Calculated properties

According to PBEsol (partly with r2SCAN force constants) + T-matrix and Boltzmann transport, Ge incorporated on the P sublattice in zinc blende indium phosphide (charge -1, no free-carrier scattering, 1e20 defects/cm³) (remark: the same calculation in r2SCAN missed its lab check on dopants that give free carriers; the defect's scattering is probably a little low) has a κ_lat at room temperature with the defect modeled as a pure force-constant perturbation of 36.4 W m⁻¹ K⁻¹.
According to PBEsol (partly with r2SCAN force constants) + T-matrix and Boltzmann transport, Ge on Ga's site in zinc-blende GaSb (space group F-43m) (charge +1, no free-carrier scattering) (remark: the same calculation in r2SCAN missed its lab check on dopants that give free carriers; the defect's scattering is probably a little low; the change in the bonds probably reaches beyond the atoms calculated; the host's gap nearly or wholly closes in this functional) has a phononic thermal conductivity at room temperature with 1 × 10¹⁷ defects per cubic centimeter of 29.9 W m⁻¹ K⁻¹, a lattice component of the thermal conductivity at room temperature with 1 × 10¹⁸ defects per cm³ of 29.9 W m⁻¹ K⁻¹, a κ_lat(300 K) at a defect concentration of 1×10¹⁹ cm⁻³ of 29.7 W m⁻¹ K⁻¹, a kph (300 K, defect conc. 1e20 cm⁻³) of 28.1 W m⁻¹ K⁻¹ and a κ_lat(300 K) at a defect concentration of 1×10²¹ cm⁻³ of 21.0 W m⁻¹ K⁻¹.
At the HSE06 (partly with r2SCAN force constants) + T-matrix and Boltzmann transport level, W incorporated on the Ga sublattice in wurtzite gallium nitride (space group P63mc, #186) (charge +3, no free-carrier scattering, 1e20 defects/cm³) (remark: the same calculation in r2SCAN missed its lab check on dopants that give free carriers; the defect's scattering is probably a little low; from a small supercell, whose images affect the defect strongly) shows a phonon thermal conductivity normal to the c-axis at room temperature of 92.5 W m⁻¹ K⁻¹ and a phonon thermal conductivity parallel to the c-axis at room temperature of 84.9 W m⁻¹ K⁻¹.
At the r2SCAN + T-matrix and Boltzmann transport level, Ca incorporated on the Si sublattice in 4H-silicon carbide (space group P63mc, #186) (4H polytype, quasi-cubic (k) Si site, charge -2, no free-carrier scattering, averaged over directions) (remark: this method missed its lab check on dopants that give free carriers; the defect's scattering is probably a little low) shows a phononic thermal conductivity at room temperature with 1 × 10¹⁷ defects per cubic centimeter of 426 W m⁻¹ K⁻¹, a lattice component of the thermal conductivity at room temperature with 1 × 10¹⁸ defects per cm³ of 407 W m⁻¹ K⁻¹, a κ_lat(300 K) at a defect concentration of 1×10¹⁹ cm⁻³ of 327 W m⁻¹ K⁻¹ and a kph (300 K, defect conc. 1e20 cm⁻³) of 185 W m⁻¹ K⁻¹.